Calculated properties

4H-CSi (P6<sub>3</sub>mc, #186), point defect Co<sub>i</sub>, total magnetization (μB): 2 for q = +1, 1 for q = 0, metastable minimum for q = +1 / r²SCAN (remark: one charge is never the lowest (negative U); such values missed their lab check) / luminescence band width at 0 K for capture of an electron by the defect with charge +1: 0.33 eV / emission bandwidth at 0 K for hole capture by a center of charge 0: 0.30 eV
gaseous Al(SiH3)Cl, name: chloro(silyl)aluminium / PBE0-D3(BJ)//ωB97X-D3(BJ) (remark: not checked against measurements) / ionisation energy (vertical): 7.71 eV / AIE: 6.89 eV / EA_v: 1.30 eV / adiabatic EA: 1.78 eV / first VDE of the corresponding monoanion: 2.12 eV
monoclinic HfO<sub>2</sub>, point defect S<sub>O</sub>, defect charge 0, O site with CN = 3, C1 point symmetry / RPBE at r2SCAN's lattice / mean S–Hf distance (defect S to 2 Hf neighbours): 2.373 Å
amorphous InGaZnO_x (In/Ga/Zn molar ratio 1/2/1), O atom (bonded to 2 In and 2 Ga at 1.92 to 2.42 Å), non-defective cell, melt-quench realization 4 / r²SCAN (remark: such values missed their lab check; a learned potential made the glass) / C_Q(¹⁷O): -2.76 MHz / quadrupolar asymmetry parameter η<sub>Q</sub>: 0.38